First-principles data

[PBE] hafnium titanate(100) surface (C2/m, No. 12), 5.0 Å film: ionization potential (IP) = 5.9 eV
[PBEsol] Cu2InGaO4(11-20) surface (P-3m1, No. 164), 4.7 Å film: ionization potential (IP) = 4.7 eV
[HSE06@PBE] lithium thiogallate(100) surface (Pmn21, No. 31), 13.3 Å film: ionization potential (IP) = 6.8 eV
[HSE06@PBE] Li2TaNbO6(11-20) surface (R-3, No. 148), 5.2 Å film (remark: doubtful: the cells may differ in a second way, such as a distortion that only some of them made, so their differences needn't come from the stated change): ionization potential (IP) = 7.8 eV